A neutral V_{Al} center (4-fold site) in Al4GeO8 [C2/m] (26-atom host supercell) was studied in PBEsol, where its average outward displacement of the defect's nearest neighbors equals 0.155 Å and its greatest distance moved by any host atom equals 0.245 Å.

A neutral V_{Nb} center (site 1 of 2) in niobium tungsten silicide Nb3WSi8 [Immm] (36-atom host supercell) was studied in PBE, where its average outward displacement of the defect's nearest neighbors equals -0.067 Å and its greatest distance moved by any host atom equals 0.127 Å.